DFT results

A Fe substitutional on Al (Fe_Al) in Al₂ZnCuGeSi₂BN₈ (space group Pc) was studied in derived from HSE06, and from the study of a defect (r²SCAN, against HSE06's band edges), where its separation of the Fe acceptor level EA from the nearer of EV and EC equals 1.76 eV. Within derived from HSE06, and from the study of a defect (r²SCAN, against HSE06's band edges), a Fe substitutional on B (Fe_B) in BeZnCuSi₄BN₈ (space group Pmn2₁) is found to have a separation of the Fe acceptor level EA from the nearer of EV and EC of 2.22 eV. Within derived from HSE06, and from the study of a defect (r²SCAN, against HSE06's band edges), a Fe substitutional on Ga (Fe_Ga) in Ga₂ZnCuSi₃BN₈ (space group Pc) is found to have a separation of the Fe acceptor level EA from the nearer of EV and EC of 1.70 eV.